rev-vdW-DF2//r2SCAN+rVV10 run on clean (0001) surface of Ru, reaction Ru(dmbd)(CO)3 → Ru(dmbd)(CO)2* + CO* (dissociative adsorption; dmbd = 2,3-dimethylbutadiene), 1.01 nm² cell (remark: r2SCAN+rVV10 missed its lab check on barriers; a lower path may exist) finished: activation barrier (from the adsorbed state) = 0.14 eV, transition-state energy (relative to the separated reactants) = -3.27 eV, reverse barrier = 0.11 eV
LC-ωPBE-D3(BJ)/SMD//B3LYP-D4 run on aqueous cleavage of the Si-O bond of Si(OH)-O at a corner of the cube Si8O12, whose other corners bear H (a cluster model of SiO2) by HF2⁻, 3 further explicit waters, etchant at 1 mol/L, associative path (remark: this method missed its lab check; the change with temperature is unreliable) finished: log10 of the Eyring rate per bond in s⁻¹ (80 °C, 1 mol/L of etchant) = 2.3
transition-state theory on optB88-vdW//r2SCAN+rVV10 run on SiOCH, modeled as methylated amorphous SiO2 with 2.8 Si-CH3 and 1.4 OH per nm², reaction O-H* + Al(iBu)3 → O-Al(iBu)2* + isobutane (Al(iBu)3 = triisobutylaluminium), 1.45 nm² cell, gas at 10 Pa (remark: r2SCAN+rVV10 missed its lab check on sticking probabilities; one patch of a glass that a learned potential made; the slab may have a lower form) finished: log10 of the reverse rate constant in s⁻¹ (250 °C) = -4.2, log10 of the reaction probability per collision (250 °C) = 0.0
rev-vdW-DF2//r2SCAN+rVV10 run on restructured a-InGaZnO4 with OH groups after adsorption of 1.7 HCl molecules per nm², removal of one surface atom as ZnCl2(g), 1.16 nm² cell (remark: not checked against measurements; a rebuilt layer, which a real surface needn't reach; an upper bound; one patch of a glass that a learned potential made) finished: removal energy (at the easiest site found, with any ligands taken from the surface) = 3.72 eV
HSE06 run on diamond cubic Si (No. 227), cobalt on a lattice site (CoSi), charge -1, spin 1, about Cs symmetry, nucleus: Co with 4 Si at 2.31 to 2.33 Å, part of the defect and with the most spin (remark: transition-metal guests' couplings missed their lab check; the orbital term is left out, and may be large) finished: principal ⁵⁹Co hyperfine value (smallest in size) = -25.7 MHz, principal ⁵⁹Co hyperfine value (middle in size) = -60.8 MHz, principal ⁵⁹Co hyperfine value (largest in size) = -133 MHz, core-polarization part of the isotropic ⁵⁹Co hyperfine coupling = -241 MHz
r2SCAN run on monoclinic HfO2 (No. 14), lithium interstitial defect (Li(i)), charge +1 finished: distance from Li to Hf (the 2nd nearest Hf) = 2.58 Å, stretching force constant between Li and Hf (the 2nd nearest Hf) = 4.4 eV/Å²
ωB97M-V//r2SCAN+rVV10 run on non-crystalline Si3N4 with 4.3 surface NH2 and 4.3 surface NH per square nanometer, reaction [C2H3O2]* + Hf(MeCp)2Me(OMe) → Me* + [C2H3O2]Hf(MeCp)2(OMe) (Hf(MeCp)2Me(OMe) = methoxo(methyl)bis(methylcyclopentadienyl)hafnium) at a full inhibitor layer of acetic acid (bound by AcOH + NH2* → C2H3O2* + NH3; 4.3 per nm²), less one molecule per cell,, 1.16 nm² cell (remark: not checked against measurements; its edge-sharing tetrahedra may be unusually reactive; one patch of a glass that a learned potential made; the slab has a lower form) finished: reaction energy (from the separated reactants to the adsorbed products) = -1.54 eV, reaction energy (from the separated reactants to the separated products) = -0.59 eV
optB88-vdW//rev-vdW-DF2 run on the reaction SiF2I* → SiFI* + F* on Si-terminated NbSi2(10-12) (remark: the same calculation in rev-vdW-DF2 missed its lab check) finished: activation barrier from the adsorbed reactant = 0.60 eV
rev-vdW-DF2 run on HCO* → CO* + H* step on ruthenium/silicon-terminated CsCl-type RuSi(110) (remark: the saddle is mainly another motion than the bond's breaking) finished: C-H distance in the transition state (breaking bond) = 1.15 Å, magnitude of the transition state's imaginary frequency (rigid slab) = 301 cm-1, net Bader charge on the adsorbate in the transition state = -0.19 e, zero-point correction to the forward barrier = -0.07 eV
rev-vdW-DF2 on r2SCAN+rVV10 geometries run on one rhodium atom on an unsupported hexagonal BN monolayer with a 21.8° tilt boundary of five- and seven-membered rings, with N-N bonds (remark: not checked against measurements; the highest hop lies on one face, not in the crossing) finished: barrier to pass through the sheet from where it lands (from above) = 1.17 eV, barrier to pass through the sheet from where it lands (from below) = 1.68 eV
r2SCAN+rVV10 run on isolated Sn atom on a suspended pristine 1T-HfSe2 monolayer, where it lands (remark: the spin state depends on the k-mesh) finished: Hirshfeld moment of Sn = 0.04 μB, net spin moment = 2 μB
r2SCAN run on L21 Cu2TiAl (remark: not checked against measurements) finished: product ρλ of resistivity and mean free path (constant mean free path) = 11.5 ×10⁻¹⁶ Ω m²
rev-vdW-DF2 run on atomic O adsorbed on Mo(110) precovered with 1.7 C6H6 per nm², 1.75 nm² cell finished: net Bader charge on the adsorbate = -1.10 e, work function change on adsorption = 0.01 eV, highest harmonic wavenumber of the adsorbate = 480 cm-1